r2SCAN on r2SCAN+rVV10 geometries predicts that a surface Ir atom (bonded to 9 Ir, and to I of the adsorbate; level with the adsorbate-free surface's top heavy atom; one of 3 alike) beside reacted HI (split into I (on Ir) and H (on Ir)) on bare Ir(111) (coverage 0.98 per nm²) (remark: other products may be lower) has a Bader atomic charge q(Ir) in the electronic ground state of -0.06 e and a q_Bader(Ir) with the core hole (hole charge included) of -0.20 e.